α-Al2O3, K at the Al position (KAl) by HSE06 (remark: a further charge may be stable) => highest stable charge state 2 e, lower limit of the stable charge states -2 e
cubic Al3 Ga1 P4 (P-43m, No. 215), Ni at the Al position (NiAl), ordered phase of the alloy by DD-RSH-CAM (remark: this method missed its lab check) => highest stable charge state 0.00 e, lower limit of the stable charge states -1 e
tetragonal Al1 Ga1 Sb2 (P-4m2, No. 115), Ca at the Al position (CaAl), ordered phase of the alloy by DD-RSH-CAM (remark: this method missed its lab check) => highest stable charge state 0.00 e, lower limit of the stable charge states -1 e
rhombohedral LaAlO3 (R-3c), Bi on Al's site by r2SCAN with HSE06 band edges (remark: a further charge may be stable) => highest stable charge state 2 e, lower limit of the stable charge states 0.00 e
orthorhombic Mg1 O2 Zn1 (Pmc21, No. 26), Cr at the Zn position (CrZn), ordered phase of the alloy by r2SCAN with HSE06 band edges (remark: a further charge may be stable; this method missed its lab check) => highest stable charge state 2 e, lower limit of the stable charge states 0.00 e
cubic Al3 As4 In1 (P-43m, No. 215), Pd at the In position (PdIn), ordered phase of the alloy by r2SCAN with HSE06 band edges (remark: a charge may not be stable) => highest stable charge state 2 e, lower limit of the stable charge states -3 e
ZrSiO4 (I41/amd), Ga on Si's site by HSE06 (remark: the carriers may be the host's own; a charge may not be stable; a further charge may be stable; not checked against measurements) => highest stable charge state 1 e
Si2CN4 (Aea2), interstitial Ru by HSE06 (remark: a lower state may be missing; a charge may not be stable; the carriers may be the host's own; this method missed its lab check) => highest stable charge state 3 e
MgZnSe2 (P-4m2), interstitial Ti, an ordered alloy by DD-RSH-CAM (remark: a lower state may be missing; a further charge may be stable; this method missed its lab check) => highest stable charge state 3 e, lower limit of the stable charge states 0.00 e
triclinic Ge4 S1 Se3 (P-1, No. 2), interstitial Ti atom (Ti_i), ordered phase of the alloy by r2SCAN+rVV10 with HSE06 band edges (remark: a lower state may be missing; a charge may not be stable; a further charge may be stable) => highest stable charge state 4 e, lower limit of the stable charge states -2 e
Al4Sb3As (P-43m), Si on Al's site, an ordered alloy by HSE06 (remark: this method missed its lab check) => highest stable charge state 1 e, lower limit of the stable charge states 0.00 e
cubic Al3 In1 P4 (P-43m, No. 215), Si at the P position (SiP), ordered phase of the alloy by DD-RSH-CAM (remark: this method missed its lab check) => highest stable charge state 1 e, lower limit of the stable charge states -1 e
Ga1 P1, Rh at the Ga position (RhGa) by r2SCAN with HSE06 band edges (remark: a charge may not be stable) => highest stable charge state 2 e
normal spinel MgAl2O4, interstitial Co atom (Co_i) by r2SCAN with HSE06 band edges (remark: a lower state may be missing; the carriers may be the host's own; a charge may not be stable) => highest stable charge state 4 e
orthorhombic N5 Ta3 (Cmcm, No. 63), interstitial F atom (F_i) by HSE06 (remark: a lower state may be missing; the guest may have taken a host atom's site; this method missed its lab check) => highest stable charge state 5 e
wurtzite InN (P63mc), Li on In's site by HSE06 (remark: this method missed its lab check) => highest stable charge state 2 e, lower limit of the stable charge states 0.00 e
3R-MoS2 (R3m), Ba on Mo's site by HSE06 (remark: a further charge may be stable) => highest stable charge state 0.00 e
cubic S3 Se1 Zn4 (P-43m, No. 215), interstitial B atom (B_i), ordered phase of the alloy by DD-RSH-CAM (remark: a lower state may be missing; a further charge may be stable; this method missed its lab check) => highest stable charge state 3 e, lower limit of the stable charge states -1 e
monoclinic Bi1 Sb1 Te3 (P2/m, No. 10), C at the Sb position (CSb), ordered phase of the alloy by DD-RSH-CAM (remark: this method missed its lab check) => highest stable charge state 1 e, lower limit of the stable charge states -1 e
cubic Al1 As8 Ga7 (F-43m, No. 216), Fe at the Ga position (FeGa), ordered-alloy host, Wyckoff position 24g, coordinated by 4 As atoms (mean bond length 2.46 Å) by HSE06 (remark: this method missed its lab check) => highest stable charge state 0.00 e, lower limit of the stable charge states -1 e
Si, substitutional Zn impurity (ZnSi) by HSE06 => highest stable charge state 0.00 e, lower limit of the stable charge states -2 e
HfO2 (P42/nmc), Li on Hf's site by DD-RSH-CAM (remark: a further charge may be stable) => highest stable charge state 2 e, lower limit of the stable charge states -3 e